First-principles data

dried amorphous SiO2, with strained, exposed Si and 1.4 free OH per nm², surface Si atom (bonded to 3 O, and to C of the adsorbate; 1.4 Å below the adsorbate-free surface's top heavy atom) beside reacted AlMe3 (split into C2H6Al (on O) and CH3 (on Si)), coverage 0.69 per nm²
functional: r2SCAN ΔSCF on r2SCAN+rVV10 geometries
remark: its lab check passed, but had no case like this; one small patch, and a learned potential made the glass; the surface is metastable, as it has a lower form; other products may be lower
Si 2p3/2 core ionization energy (relative to the vacuum level of the surface with no adsorbate, calibrated using one experimental peak): 108.67 eV
binding energy offset of the silicon 2p3/2 photoemission peak from the substrate's own peak: -0.14 eV
initial-state part of BE(Si 2p3/2) − BE(substrate Si 2p3/2): -0.02 eV
Si 2p3/2 final-state shift vs. the substrate line: -0.12 eV

OH-terminated Si(111) (one OH per surface Si atom), Si atom (in C3H9Si; bonded to 3 C, and to O of the surface) of the adsorbed product of the step O-H* + SiMe3(NMe2) → O-SiMe3* + HNMe2, surface coverage 0.87 nm⁻²
functional: r2SCAN ΔSCF on r2SCAN+rVV10 geometries
remark: its lab check passed, but had no case like this; an idealized termination; the product may have lower forms
Si 2p3/2 core ionization energy (relative to the vacuum level of the surface with no adsorbate, calibrated using one experimental peak): 105.33 eV
binding energy offset of the silicon 2p3/2 photoemission peak from the substrate's own peak: 1.71 eV
initial-state part of BE(Si 2p3/2) − BE(substrate Si 2p3/2): -0.13 eV
Si 2p3/2 final-state shift vs. the substrate line: 1.84 eV